DFT results

Ba2TeSe (P4/mmm, tetragonal) was studied in r²SCAN+rVV10, where its energy separation ΔE to the next valence band equals 0.00 eV.
ScGaO3 (scandium gallium oxide) (P63/mmc, hexagonal) was studied in r²SCAN, where its energy separation ΔE to the next valence band equals 0.40 eV.
C22H24O4S2 (P-1, triclinic) was studied in r²SCAN+rVV10, where its energy separation ΔE to the next valence band equals 0.33 eV.
Within r²SCAN+rVV10, C24H24N2O12 (P-1) is found to have an energy separation ΔE to the next valence band of 0.00 eV.
Within r²SCAN+rVV10, Na2TlNbSe4 (sodium thallium niobium selenide) (Fmm2, orthorhombic) is found to have an energy separation ΔE to the next valence band of 0.01 eV.
C36H26S4 (P-1, triclinic) was studied in r²SCAN+rVV10, where its energy separation ΔE to the next valence band equals 0.30 eV.
Within r²SCAN+rVV10, CoH4C6O3 (P-1, triclinic) is found to have an energy separation ΔE to the next valence band of 0.53 eV.
Within r²SCAN, PaGeO4Br (C2/m) is found to have an energy separation ΔE to the next valence band of 0.39 eV.
Within r²SCAN, PbTi2O5 (lead titanium oxide) (Pmmn, orthorhombic) is found to have an energy separation ΔE to the next valence band of 0.04 eV.
Within r²SCAN+rVV10, Ag2SiTeS4 (P1, triclinic) is found to have an energy separation ΔE to the next valence band of 0.27 eV.
Within r²SCAN+rVV10, KLa2CuS4 (potassium lanthanum copper sulfide) (Cmcm, orthorhombic) is found to have an energy separation ΔE to the next valence band of 0.00 eV.
ZnH2P2O7 (C2/c, monoclinic) was studied in r²SCAN, where its energy separation ΔE to the next valence band equals 0.00 eV.